rev-vdW-DF2 gives Hf4Se3S5 (space group Cm, monoclinic) (Cm ordering, 50% unlike pairs) (remark: doubtful: it includes the strain energy of another functional's geometry) a formation energy of -1.66 eV per atom. PBE0@PBE predicts that the sodium indium sulfide NaInS2 (space group Pna21, orthorhombic) has a calculated energy gap of 3.85 eV. In the lab, NaInS2 (R-3m) shows a band gap of 2.3 eV. GGA-PBEsol gives GeSi2N4 (space group R3m, rhombohedral) a V/N of 8.9 A^3/atom. r²SCAN predicts that the indium aluminum nitride InAlN2 (space group C2/m, monoclinic) has a min. optical phonon freq. at Γ (imag. as negative) of -160.4 cm⁻¹, an average ε∞ of 6.591 and an isotropically averaged refractive index n(λ → ∞) of 2.567.